- ordered Hg₀.₇₅Zn₀.₂₅Se₀.₅Te₀.₅ (R3m), neutral Hg vacancy defect (site 3 of 3), relative to the pure elements, supercell of 32 atoms: r2SCAN+D3(BJ) (remark: doubtful) formation enthalpy 1.1 eV
- LaHf₂Zn₉ (R3̄m), neutral Hf vacancy defect, relative to the pure elements, supercell of 36 atoms: r²SCAN formation enthalpy 2.0 eV